Simulation summary

According to rev-vdW-DF2, Pd on S's site in free-standing monolayer 2H-WS2 (remark: not checked against measurements) has a formation energy when neutral (from fcc Pd and α-S) of 2.75 eV.
At the HSE06 level, N on Te's site beside a vacancy of Te across the layer in free-standing monolayer 2H-MoTe2 (remark: not checked against measurements) shows a formation energy when neutral (from N2 gas and solid Te) of 2.42 eV.
At the rev-vdW-DF2 level, free-standing 2H-WSe2 monolayer with an adsorbed S atom (remark: the same atoms are lower as another defect; not checked against measurements) shows a formation energy when neutral (from α-S) of 1.41 eV.
At the r²SCAN+rVV10 level, W on B's site in free-standing monolayer h-BN (remark: depends on the cell's size; not checked against measurements) shows a formation energy when neutral (from bcc W and α-B) of 7.91 eV.
According to rev-vdW-DF2, B interstitial impurity inside a free-standing trigonal-prismatic (2H) MoS2 monolayer (remark: the same atoms are lower as another defect; not checked against measurements) has a formation energy when neutral (from α-B) of 3.59 eV.
At the rev-vdW-DF2 level, Ag substitutional at the Se site of freestanding single-layer 2H-MoSe2 (remark: not checked against measurements) shows a formation energy when neutral (from fcc Ag and solid Se) of 3.07 eV.